Computed values

BaCa2O3 in Immm was studied in AM05, where its mean atomic volume equals 16 Å³ per atom. Within PET-OMat-S (machine-learned potential), InGaAl2Sb4 in Amm2 is found to have a G_VRH of 24.25 GPa, an isotropic Young's modulus in the Voigt–Reuss–Hill (VRH) scheme of 61.44 GPa, a Poisson's ratio from the Hill-averaged bulk and shear moduli of 0.267, an estimated Vickers hardness (empirical correlation) of 3.662 GPa, a longitudinal acoustic velocity (polycrystalline average) of 4.007 km/s and a transverse elastic wave velocity in the polycrystal of 2.260 km/s.